At the hybrid DFT (HSE06) level, LuScAu2O6 in P2/m shows a theoretical energy band gap of 1.60 eV.
According to DFT (r2SCAN), Mg3Ta2NbN6 in C2/m has a D(E) averaged from about 0.4 eV below to about 0.4 eV above E_F of 0.305 states/eV per atom and a mixing energy relative to MgTaN2 and MgNbN2 in the R-3m structure of -5.598 meV/atom.
According to PBEsol+D4, Al2GaBAs4 in Pmm2 has an average volume per atom of 19.9 Å³ per atom.
According to PET-OMAD-S (machine-learned potential), AgCuAl6 in Fm-3m has a min. optical phonon freq. at Γ (imag. as negative) of 74.63 1/cm.
At the hybrid DFT (HSE06) level, Gd3ScO in Pm-3m ((001) biaxial strain, ε_∥ = +2.4%, ε_⊥ = 0) (remark: not the ground state) shows a magnetization M of 4.96 μB per atom.
At the optB88-vdW level, Mo3TiC2Sn2 in P3m1 (lattice parameters set to Nb3TiC2Sn2 values) shows a D(E) averaged from about 0.2 eV below to about 0.2 eV above E_F of 0.598 states/eV per atom.
According to DFT (r2SCAN), Ba2GeSe4 in Ama2 (-2.4% biaxial strain parallel to (001)) has a static relative permittivity of 10.9.
At the DFT (PBEsol) level, Cs2AcLaS3O in Pm shows an elastic Debye temperature θ_D of 203.2 K.